Q: What does DFT-r2SCAN give for K$_2$Sn$_2$BiAs (P2$_1$, No. 4)?
A: The ρ is 4.65 g/cm3, the energy relative to the most stable decomposition products is 43 meV/atom and the cohesive energy is 2.61 eV atom⁻¹.

Q: What does DFT-PBE give for Li$_4$PdPt (P6/mmm, No. 191)?
A: The ρ is 6.60 g/cm3, the energy relative to the most stable decomposition products is -2 meV/atom, the cohesive energy is 3.08 eV atom⁻¹ and the DOS at the Fermi level is 0.23 per eV per atom.